| Crystal | Space group | Case | Functional | Remark | Result |
|---|---|---|---|---|---|
| single In atom on freestanding 1T-ZrS2 monolayer with two S vacancies at nearest sites on opposite faces | - | at the transition state for passing through | r2SCAN+rVV10 | - | d_min(In–S) 2.83 angstrom |
| h-boron nitride | P63/mmc | Mg_B-N_B pair, at the measured lattice, charge +2, spin 1/2, about C1 symmetry, nucleus: B with 3 N at 1.43 to 1.44 Å, 1.43 Å from the atom with the most spin | PBEsol on HSE06 geometries | - | ¹¹B isotropic HFCC -12.6 MHz; axial part b of the boron-11 hyperfine tensor (where A∥ = a + 2b) 3.01 MHz; ¹¹B quadrupolar coupling constant CQ 3.48 MHz; site spin magnetisation (Voronoi-cell integration) 0.003 electrons |
| tert-butylacetylene dicobalt hexacarbonyl on bare Pt(111) | - | coverage 0.94 per nm², intact | rev-vdW-DF2 | partly dissociated, with a bond stretched by over 18%; at best metastable, as a reacted form is lower in r2SCAN+rVV10 | shortest bond from adsorbate C to surface Pt 1.98 angstrom |
| silicon carbide | P63mc | Ni replacing Si at the C-core Frank partial of vacancy type, 4H polytype, Burgers vector 1/4[0001], line along ⟨11-20⟩, fault plane (0001), lowest core structure found, one defect per 12.3 Å of line | r²SCAN | - | nearest-neighbor distance of Ni at the dislocation core, charge state 0 1.87 angstrom; Löwdin Q(Ni), core site, charge state 0 0.81 e; lowest-energy site to core center distance (q = 0) 2.6 angstrom; percentage excess in Voronoi volume, in the pristine core, at its preferred site in charge state 0 10.4 % |
| amorphous phase of In-Ga-Zn-O with 1:4:1 cation stoichiometry | - | O atom (bonded to 3 Ga and 1 Zn; 3.46 Å from the defect) at interstitial H (charge -1; as a hydroxyl; nearest metals Ga at 2.4 Å, In at 2.4 Å, Ga at 2.5 Å, Zn at 2.6 Å and Ga at 2.7 Å) | LAK on r2SCAN geometries | such values missed their lab check; a learned potential made the glass; metals trap two of the electrons, and in HSE06 such forms are almost never as stable as charge +1 | C_Q(¹⁷O) -3.38 MHz |
| clean Si(100)-p(2×2) buckled-dimer surface after addition of 13.5 Br atoms per nm² | - | recoil ejection of SiBr3 from the surface, kick along the outward normal to the group SiBr3 as a whole, which has 1 Si-Si bond to the surface and whose Si lies 2.04 Å below the highest atom, 1.18 nm² cell at 0 K, one trajectory after a recoil of 2.562 eV, the departing fragment being the kicked atoms with any ligands that hung on them, less any that have broken away | r2SCAN molecular dynamics | - | maximum restoring force on the departing fragment 1.71 eV/Å; rise of the leaving fragment at the point of greatest force pulling it back 1.09 angstrom |
| Mo(110) with no preadsorbed species | - | band of the symmetric Mo-F stretch of F bonded to three Mo (2 modes per cell) at the reacting site before the step WF4* → WF3* + F* (earlier: WF6 dissociates at its bond to F, then the fragment gives F to the face), 1.1 nm² cell | rev-vdW-DF2 | not checked against measurements | out-of-plane IR intensity per cell 4.7 km/mol |
| rutile (titanium dioxide) | - | point defect Pd_Ti, charge -2, spin 1, about D2h symmetry, nucleus: Ti with 6 O at 1.86 to 2.01 Å, 2.93 Å from the atom with the most spin, mean of 2 alike | DD-PBE0 on HSE06 geometries | not checked against measurements | quadrupole coupling constant eQV_zz/h for titanium-47 26.0 MHz |
| an extra Bi atom in porous organosilicate glass (SiCOH) with two methyl groups to three Si | - | mean over cells' lowest sites | HSE06 on r2SCAN geometries | not checked against measurements; the glass is a bond-switching model | transition level ε(2+/+) measured from the VBM 1.48 eV; transition level ε(+/0) measured from the VBM 3.01 eV; acceptor ionization energy (0/-) 5.68 eV |
| gaseous Te(SiMe3) | - | name: (trimethylsilyl)tellurium | binary-encounter-Bethe (BEB) theory on Hartree-Fock orbitals with an ωB97M-V threshold | this method missed its lab check | σ_max (total electron-impact ionization) 17.2 Å² |
| bixbyite In2O3 | Ia-3 | Mg on In's site next to N on O's site, charge +1, spin 1/2, on the In site with 6 O at a mean 2.19 Å, about C1 symmetry, nucleus: In with 5 O at 2.16 to 2.20 Å and 1 N at 2.27 Å, 2.27 Å from the atom with the most spin | HSE | the isotropic part lacks core polarization | smallest-magnitude principal value of the ¹¹⁵In hyperfine tensor -107 MHz; indium-115 hyperfine tensor eigenvalue with the second-largest absolute value -116 MHz; largest-magnitude principal component of the indium-115 hyperfine interaction -119 MHz |
| hydroxylated hexagonal La2O3(0001), with 10.0 OH per nm² | - | C atom (bonded to O and 2 C, and to O of the surface) of intact adsorbed acetylacetone (enol), coverage 0.83 per nm² | r2SCAN ΔSCF on r2SCAN+rVV10 geometries | not checked against measurements; one of several forms of this termination; the surface is metastable, as it has a lower form; at best metastable, as a reacted form is lower; a bond of the surface opens; a little less sure, as it converged slowly | C 1s core-electron binding energy shift (ΔCEBE) relative to C attached to O and 2 C in gas-phase 2,4-pentanedione, with bond lengths to heavy atoms of 1.25, 1.43 and 1.50 Å -1.61 eV; final-state (screening) part of the C 1s shift (relative to C bonded to O and 2 C in gaseous Hacac, 1.25, 1.43 and 1.50 Å from its heavy neighbours) -1.21 eV |
| ditungsten nitride | I41/amd | self-supporting film (orientation (101), thickness 1.13 nm), 18 atomic layers, both faces W-terminated and cut 0.94 Å above the next N/W layer, 300 K, current along [010] | PBEsol on rescaled r2SCAN geometries | not checked against measurements; functionals differ widely on its moments | G_ball/W 7.09 G₀/nm; conductance per unit cross-section in the ballistic limit 0.488 ×10¹⁵ S/m²; ballistic conductance per area normalized to the bulk value 0.532; σ/σ_bulk in the constant relaxation time approximation with τ = τ_bulk 0.274 |
| interstitial H in amorphous In-Ga-Zn oxide (In:Ga:Zn = 1:1:4) | - | 156-atom sample no. 3, Fermi level at the conduction band minimum, against ½H2 | HSE06 (relaxed in HSE06) | a learned potential made the glass; not checked against measurements | formation energy at the energetically preferred site for a hydroxyl beside a pair of trapped electrons, net charge -1 0.41 eV |
| ordered Hf0.5Zr0.5O2 | Pc | W_Hf-V_O pair, polar orthorhombic phase, Hf and Zr in alternate (001) planes, charge +3, spin 1/2, on the O site with 2 Hf and 2 Zr at a mean 2.19 Å, about C1 symmetry, nucleus: O with 1 W at 1.96 Å, 1 Hf at 2.07 Å and 1 Zr at 2.23 Å, 1.96 Å from the atom with the most spin | r2SCAN on HSE06 geometries | - | nuclear quadrupole coupling constant of ¹⁷O -1.86 MHz; site spin magnetisation (Voronoi-cell integration) 0.038 electrons |
| amorphous phase of In-Ga-Zn-O with 1:2:1 cation stoichiometry | - | Ga atom (with a share of the trapped electrons; neighbours O at 1.87, 1.90 and 1.98 Å; nearest metal In at 2.66 Å; 1.6 Å from the defect) at an O vacancy (charge 0; the missing O was bonded to 1 In and 2 Ga; nearest metals Ga at 1.6 Å, In at 1.9 Å, Ga at 2.4 Å, Zn at 2.8 Å and In at 3.6 Å) | r²SCAN | such values missed their lab check; a learned potential made the glass | gallium-71 quadrupolar coupling C_Q 21.7 MHz; electric field gradient asymmetry parameter 0.72 |